Computed values

## gaseous YF3, name: yttrium trifluoride
B2GP-PLYP-D3(BJ)//ωB97X-D3(BJ) results
remark: not checked against measurements
vertical ionization potential: 13.40 eV
electron affinity at the fixed neutral geometry: 0.81 eV
EA_ad: 1.04 eV
vertical electron detachment energy of the anion: 1.27 eV